DFT results

Q: What does r2SCAN+D3(BJ)-ATM give for Ag replacing Mg in chalcopyrite magnesium silicon diphosphide (I-42d) (substitution level 1/10)?
A: The energy of substitution is 2.28 eV.

Q: What does DFT (PBEsol) give for Al replacing Zn in ordered Cd0.5Zn0.5O (P-4m2) (substitution level 1/8)?
A: The energy of substitution is -3.78 eV.

Task: estimate the DFT (r2SCAN) result for Ta replacing Sc in IrSc4Zn3 (P4/mmm) (substitution level 1/16).
Answer: energy of substitution 1.23 eV

Task: estimate the MACE-MPA-0 (machine-learned potential) result for Zn replacing Nb in ferroelectric LN (substitution level 1/8).
Answer: energy of substitution 10.06 eV

Task: estimate the DFT-LDA result for Al substituting for Ge (next to 1 S) in SnGe3S2Te2 (Pm) (1 in 12) (remark: doubtful: it includes the strain energy of another functional's geometry).
Answer: energy of substitution -0.47 eV

Task: estimate the hybrid DFT (HSE06) result for Rb replacing K in Ag2K (P63/mmc) (substitution level 1/12).
Answer: energy of substitution 0.23 eV

Task: estimate the hybrid DFT (HSE06) result for Hf replacing Ti in Se4Ti3 (P63/m) (substitution level 1/12) (remark: doubtful: it includes the strain energy of another functional's geometry).
Answer: energy of substitution -0.07 eV

Task: estimate the vdW-DF3-opt2 result for Bi replacing In in antiperovskite InLa3O (substitution level 1/8) (remark: doubtful: it includes the strain energy of another functional's geometry).
Answer: energy of substitution -0.48 eV